Q: What does r2SCAN+rVV10//rev-vdW-DF2 give for dissociation of adsorbed Co(CH3NC(CH3)NCH2) into Co* and CH3NC(CH3)NCH2* on Co(0001) (remark: this method puts whole depositions too far uphill)?
A: The reaction energy relative to isolated adsorbed species, without coadsorbate interactions is 0.47 eV.

Task: estimate the optB88-vdW//rev-vdW-DF2 result for CH3C(C)CHC(CH)CH3(a) → CH3C(C)CHC(C)CH3(a) + H(a) on the Ru(0001) facet (remark: not checked against measurements).
Answer: reaction energy relative to isolated adsorbed species, without coadsorbate interactions -0.39 eV

Task: estimate the rev-vdW-DF2 result for the reaction C2H5* → C2H4* + H* on Si-terminated ZrSi2(021) (axes c < a < b) (remark: not checked against measurements).
Answer: reaction energy relative to isolated adsorbed species, without coadsorbate interactions 0.27 eV

Q: What does r2SCAN+rVV10//rev-vdW-DF2 give for the dissociation of adsorbed CH3CH(CH2)CH3 into adsorbed CH3C(CH2)CH3 and H on the Al/Ir-terminated IrAl(110) surface (remark: not checked against measurements)?
A: The reaction energy relative to isolated adsorbed species, without coadsorbate interactions is -0.73 eV.